Crystal & Symmetry & Method & Net moment [μB per atom] & lab value \\
\hline
GaMnNi$_2$ & Fm$\bar{3}$m & PBEsol & 1.00 & saturation moment per atom = 1.05 μB \\